Computed values

Crystal & Space group & System & Theory & Mn–O separation in the most stable configuration found [Å] \\
\hline
CuAl2 & I4/mcm & Mn-O pair (Mn on Cu's site and interstitial O), θ phase structure, 96-site supercell & DFT (r2SCAN) & 3.84 \\